HSE run on peroxide defect formed by hole self-trapping (charge state +2) in low-density a-InGaZnO4 (5.24 g/cm³), within a few Å of a VBM O site (initial bond lengths: O–Ga 1.81 Å, O–Zn 1.93 and 1.95 Å), E_F = E_CBM, vs. defect-free film (remark: a learned potential made the glass; not checked against measurements, and a related check on crystals missed; one site in one model) finished: formation energy in charge state +2 = 4.02 eV